According to r2SCAN, Rh₅Pt₂(101) surface in I4/mmm, #139 (slab thickness = 8.0 Å) has a γ_surf of 2.47 J m⁻². According to PBEsol, the (001) surface of Ag2SeO4 in Fddd (6.3 Å film) has a γ_surf of 0.34 J m⁻². At the HSE06 level, Ca₅Pd₄Ag in P4/mmm, #123 shows a calculated band-gap energy of 0.00 eV. At the PBEsol level, MgPdGa in Pnma, #62 (remark: without LO-TO splitting) shows a highest-frequency Γ mode without LO–TO splitting of 277 cm-1. At the PBEsol level, a Te-for-As substitution (TeAs) (next to 4 Ga) in ordered In₀.₄Ga₀.₆As₀.₄Sb₀.₆ in Cm, #8 (1/6 substitution) shows a calculated energy gap between occupied and unoccupied states of 0.000 eV. According to HSE06, a (001) film of Ni3GeSi2 (about 8 Å thick ({101} on the underlying tetragonal axes), with Pt for the outermost Ni) has an average DOS within approximately ±0.2 eV of the Fermi level of 0.338 states/eV per atom. According to HSE06, a neutral La antisite on the Ag site (LaAg) in LaAg₃Zn₂ in P6/mmm, #191 (36-site supercell) has an average DOS within approximately ±0.4 eV of the Fermi level of 0.433 states/eV per atom. According to r2SCAN, the (11-20) surface of WRuB4 in P-6m2 (8.7 Å film) has a γ_surf of 3.18 J m⁻². At the HSE06 level, the (110) surface of TaNbCrRu in P4mm (10.9 Å film) (remark: doubtful: the cells may be in different spin or electronic states, so their differences needn't come from the stated change) shows an electron work function of 4.59 eV. At the PBEsol level, Mg4As7P in P1 shows a volume of 26.3 Å³/atom. According to PBEsol, Sc₂Se(100) surface in Pnma, #62 (slab thickness = 10.8 Å) has an average DOS within approximately ±0.2 eV of the Fermi level of 1.045 states/eV per atom. According to r²SCAN+D3(BJ)-ATM, a W-for-Zn substitution (WZn) in ZnTe in P6₄22, #181 (1/12 substitution) has a total spin magnetic moment of the cell of 4 μB and a max. atomic spin moment m_s of 2.692 μB. According to PET-OMat-S (machine-learned potential), Mn₇VB₈ in C2, #5 (short dopant–dopant distance) has a binding energy E_b of the defect pair (negative for attraction) of -0.074 eV. According to HSE06, Ru₂Nb₂C₃ in P-1, #2 has a volume of 11.7 Å³/atom. At the r2SCAN level, Hf2Ta2C3 in P-1 shows a unit cell dimension a of 3.226 Å, a unit cell dimension b of 5.486 Å and a lattice parameter c of 5.643 Å. At the PET-OMat-S (machine-learned potential) level, CdHgZn2Te4 in Cm shows a lowest zone-center optical phonon frequency (negative if imaginary) of 23.71 cm-1. At the r2SCAN level, SrTl₂P₂ in C2/m, #12 shows a volume of 27.9 Å³/atom. According to HSE06+D3(BJ), a two-dimensional structure of PtS₂ in P6₃mc, #186 (2-layer-thick film) has an absorptance of the freestanding film at 589 nm of 0.031 % and an absorptance of the freestanding film at 193 nm of 11.56 %. According to HSE06, a neutral Rb vacancy defect (VRb) (12-fold site) in Rb₃NiO₂ in P4₁2₁2, #92 (24-site supercell) has a calculated energy gap between occupied and unoccupied states of 0.567 eV, a total spin magnetic moment of the cell of 5 μB and a max. atomic spin moment m_s of 1.448 μB. According to HSE06, a Ta-for-Hf substitution (TaHf) in K₂HfPoO₆ in Fm-3m, #225 (1/4 substitution) (remark: doubtful: it includes the strain energy of another functional's geometry) has a substitution energy of 1.27 eV. At the r²SCAN+D3(BJ)-ATM level, a two-dimensional structure of ZrTi₂Se₆ in C2/m, #12 (2-layer-thick film) (remark: doubtful: so small a gap may close between the k-points) shows a calculated band-gap energy of 0.02 eV. At the PBEsol level, MnSe(11-20) surface in P6₃/mmc, #194 (slab thickness = 5.6 Å) (remark: not the ground state) shows a γ_surf of 0.75 J m⁻². At the r²SCAN+SOC level, a neutral La vacancy defect (VLa) (next to 2 Pd and 1 Pt) in La₈PtPd₅ in I-4, #82 (28-site supercell) shows an average DOS within approximately ±0.4 eV of the Fermi level of 0.875 states/eV per atom. At the PBEsol level, a neutral Y-on-Ga antisite (site 3 of 3) in Y4Ga3Al in Pmm2 (32-atom cell) shows an average DOS within approximately ±0.4 eV of the Fermi level of 0.875 states/eV per atom.